DFT results

1. LiCaGaN<sub>2</sub> (#14): r2SCAN+rVV10 net spin moment 0.00 μ_B/atom
2. NdMgPt (P-62m): r2SCAN meta-GGA (remark: 4f moments left out) net spin moment 0.00 μ_B/atom
3. Ni<sub>4</sub>P (#114): DFT (PBE) net spin moment 0.00 μ_B/atom
4. ZrTiAsTe (P3m1): r2SCAN meta-GGA (remark: the magnetic order is undecided) net spin moment 0.32 μ_B/atom
5. Hf<sub>7</sub>O<sub>8</sub>N<sub>4</sub> (#1): r2SCAN+rVV10 net spin moment 0.00 μ_B/atom
6. ScCoH<sub>6</sub> (#216): DFT (PBEsol) net spin moment 0.00 μ_B/atom
7. Pr<sub>2</sub>Co<sub>13</sub>B<sub>4</sub> (#187): DFT (PBE) (remark: 4f moments left out) net spin moment 0.61 μ_B/atom
8. CsSrH<sub>3</sub> (#221): r2SCAN meta-GGA net spin moment 0.00 μ_B/atom
9. Yb4Mg3Ga (Im-3m): r2SCAN meta-GGA net spin moment 0.08 μ_B/atom
10. NaCuMnS<sub>2</sub> (#156): DFT (PBE) net spin moment 0.00 μ_B/atom
11. LaThAl<sub>2</sub> (#38): r2SCAN meta-GGA net spin moment 0.29 μ_B/atom
12. Zr<sub>3</sub>Ta<sub>2</sub>Si<sub>3</sub>C (#193): r2SCAN meta-GGA net spin moment 0.00 μ_B/atom